DFT results

Compound, Symmetry, System, Functional, Remark, Result
SrAu2Al2(100) surface, No. 129, 6.7 Å film, hybrid DFT (HSE06), doubtful: it includes the strain energy of another functional's geometry, specific surface energy 0.9 J m⁻²
La2Rh4AlGe3, No. 115, "Rh_{Ge}^{×} (5-fold site), 30-atom cell, from the pure elements", DFT (PBEsol), -, energy of formation 1.9 eV
NiAs-type AlAs, No. 194, "Ta_{Al}, 1 in 18", DFT (r2SCAN), -, unit-cell parameter a 3.757 angstrom; c-axis lattice parameter 5.949 angstrom; average of the 6 shortest interatomic distances from the doping site 2.644 angstrom; per-atom volume change ΔV/V0 0.572 %
Rb2Au2SeTe, Amm2, "(010) surface, 7.0 Å film", SG4, doubtful: it includes the strain energy of another functional's geometry, specific surface energy 0.1 J m⁻²
ordered Ta0.5Nb0.5Ru2Rh, No. 25, "V_{Ru}^{×} (site 1 of 4), 32-atom cell", MS-B86bl, -, density of states within about 0.4 eV of the Fermi energy 0.935 states/eV per atom
HfZr2Fe6Al3, No. 71, -, DFT (PBEsol), -, E_form -0.4 eV per atom
WPd3, No. 59, -, DFT (PBEsol), -, lowest Γ-point phonon frequency excluding acoustic modes (imaginary reported as negative) 106.7 cm⁻¹
ZrCo2Ni4, I4/mmm, "(101) surface, 7.3 Å film", DFT (PBEsol), -, magnetic moment per atom 0.6 Bohr magnetons per atom